Simulation summary

compound, space group, method, density of states within about 0.2 eV of the Fermi level [states/eV per atom]
Rh5Cu2, No. 71, HSE12s, 0.727